Computed values

* AgAuN2O6 (space group P2), at 4 GPa: DFT-PBEsol (remark: doubtful) orientationally averaged effective hole mass (harmonic average) 1.783 m0
* Cs2PdO2 (space group Immm): DFT-PBEsol orientationally averaged effective hole mass (harmonic average) 1.317 m0
* monoclinic In3Ga2AlP6 (space group Pm): DFT (r2SCAN) a-axis length 5.685 Å, unit-cell parameter b 4.006 Å, lattice parameter c 12.05 Å, density ρ 4.216 g/cc, avg. NN distance r_NN 2.408 Å, lattice parameter β (conventional cell) 90.03 degrees
* BaSrScFeO6 (space group F-43m), on the lattice of BaSrLaFeO6: DFT (r2SCAN) calculated VBM–CBM gap 0.30 eV
* C2Sb2O6S2 (space group C2/c), at 6 GPa: HSE06+D3(BJ) average volume per atom 14.3 Å³/atom
* Na4BaAs2 (space group R-3m): hybrid DFT (HSE06) calculated VBM–CBM gap 1.18 eV
* hexagonal LuAu2 (space group P6/mmm), +2.4% uniaxial strain along [0001]: r²SCAN+D4 near-Fermi-level density of states (DOS, window half-width ≈ 0.2 eV) 0.551 states/eV per atom, average electron speed at the Fermi level 6.293 10⁵ m/s, applied uniaxial stress (σ > 0 for tension) 2.523 GPa
* orthorhombic Sn4SSeTe2 (space group Cmmm): PET-OMAD-S (machine-learned potential) E_form -0.32 eV atom⁻¹
* orthorhombic antimony trioxide (Sb2O3) (space group Pmmn): r²SCAN+rVV10 (remark: doubtful: it includes the strain energy of another functional's geometry) ΔE (vs. Pccn phase) 205.0 meV atom⁻¹
* trigonal ZrTaSTe3 (space group P3m1), -3% biaxial strain in the (0001) plane: r²SCAN+D3(BJ) out-of-plane strain ε_⊥ for the (0001) orientation 2.068 %
* tetragonal Ca2GaNbO6 (space group I4/m): DFT (r2SCAN) E_form -2.99 eV atom⁻¹
* tetragonal Ti2MnFeCu2Al2 (space group P-4m2): MACE-MPA-0 (machine-learned potential) average volume per atom 13.2 Å³/atom
* trigonal IrSeF (space group P3m1): DFT (LDA) (remark: doubtful: it relaxed to a cell whose proportions differ from the given one's by over 8%) bulk elastic modulus 74 GPa
* monoclinic ordered Hf0.25Ti0.75Se2 (space group C2/m), +0.75% biaxial strain in the (001) plane: DFT (r2SCAN) a-axis length 11.68 Å, unit-cell parameter b 7.321 Å, lattice parameter c 6.439 Å, density ρ 5.755 g/cc, avg. NN distance r_NN 2.528 Å, shortest Se–X distance (X in the first shell) 2.517 Å
* B2 TiPd (space group Pm-3m), at 2.5 GPa: r²SCAN-L calculated VBM–CBM gap 0.00 eV
* orthorhombic BaCaHf2O6 (space group Pmm2): vdW-DF-cx (remark: doubtful: it includes the strain energy of another functional's geometry) E_form -3.61 eV atom⁻¹